DFT results

scandium-doped wurtzite AlN (41.7% of cation sites), (0001) film, 0% epitaxial strain, one Al28Sc20N48 SQS supercell / LDA (remark: the same calculation in r2SCAN+rVV10 missed its lab check) / optical dielectric constant normal to the c-axis: 5.58 / electronic dielectric constant along [0001]: 5.94
intermediate (INT) along the aqueous-phase pathway for Ga–N bond breaking by the H2PO4⁻ anion in the Ga(OH)2(H2O)-NHGa(OH)2(H2O) cluster model of GaN, 3 further explicit waters, etchant at 1 mol/L, a path on which the metal first binds the new group; at this point: with the bond whole and a new group other than water on the metal / ωB97M-V/SMD//B3LYP-D4 / Wiberg bond index (WBI) for the Ga-N bond to the departing group: 0.51 / IAO-derived charge of the gallium center: 1.34 e / partial charge on the leaving nitrogen from intrinsic atomic orbital analysis: -0.96 e
adsorbed SiH3 on the (110) surface of tungsten, slab area 1.14 × 10⁻¹⁴ cm² per cell / RPBE//rev-vdW-DF2 / average formation energy per adsorbate at a coverage of 0.9 nm⁻², relative to gas-phase SiH4 and H2: -1.83 eV / average formation energy per adsorbate at a coverage of 3.5 nm⁻², relative to gas-phase SiH4 and H2: -2.00 eV / average formation energy per adsorbate at a coverage of 4.4 nm⁻², relative to gas-phase SiH4 and H2: -1.87 eV
Mo(110) (bare) against a-Si3N4 terminated by NH2 at 4.3 per nm² and NH at 4.3 per nm², initial uptake of bis(tert-butylimido)bis(dimethylamido)molybdenum after the inhibitor ethanol (100 Pa; a layer with a one-molecule gap in each cell wherever it stays), at 10 Pa precursor / transition-state theory on optB88-vdW//r²SCAN+rVV10 (no better than guessing on published processes) (remark: r2SCAN+rVV10 missed its lab check on sticking probabilities; first steps on ideal surfaces, not a film's selectivity; one patch of a glass that a learned potential made; the slab has a lower form; this approach missed its lab check on selectivity; uptake on Mo(110) is rough; uptake on Si3N4 is rough) / log10 of the ratio of the uptake rate on Mo(110) to that on Si3N4 at 150 °C: -25.5 / log10 of the ratio of the uptake rate on Mo(110) to that on Si3N4 at 250 °C: -21.1 / log10 of the ratio of the uptake rate on Mo(110) to that on Si3N4 at 350 °C: -18.3
one Hf atom on free-standing monolayer h-BN with a divacancy, at the transition state for passing through / r²SCAN+rVV10 / out-of-plane distance from the centre plane of the sheet: 0.00 Å / Bader charge of Hf: 1.65 e / Hirshfeld magnetic moment of Hf: 1.09 μB / N↑ − N↓: 2 μB / distance of closest approach between Hf and N atoms: 1.97 Å / distance of closest approach between Hf and B atoms: 2.29 Å
non-crystalline In–Ga–Zn oxide with [In]:[Ga]:[Zn] = 1:2:1, O atom (bonded to 1 In and 3 Ga; 3.30 Å from the defect) at an O vacancy (charge 0; the missing O was bonded to 1 In and 2 Ga; nearest metals In at 1.6 Å, Ga at 1.7 Å, Ga at 2.1 Å, Ga at 3.5 Å and Ga at 3.7 Å) / HSE06 on r²SCAN geometries (remark: such values missed their lab check; a learned potential made the glass) / ¹⁷O quadrupole coupling C_Q (eQV_zz/h): -2.57 MHz
InGaZnO4 with an amorphous structure, O atom (bonded to 2 Ga and 1 Zn at 1.78 to 1.98 Å), pristine structure from quench run 8 / r2SCAN (remark: such values missed their lab check; a learned potential made the glass) / ¹⁷O quadrupole coupling C_Q (eQV_zz/h): 4.35 MHz / quadrupolar asymmetry parameter ηQ: 0.56
beta-silicon nitride, point defect Sb_N, N site with 3 Si ligands, mean bond length 1.74 Å, net spin moment 1 μB when the charge is -3 and 0 μB when it is -4 / DD-r²SCAN (remark: it has rearranged away from the named sites; one charge is never the lowest (negative U); an unsure charge correction) / (-4/-3) thermodynamic transition level above the valence band edge: 5.75 eV / (-4/-3) thermodynamic transition level below the conduction band edge: 1.20 eV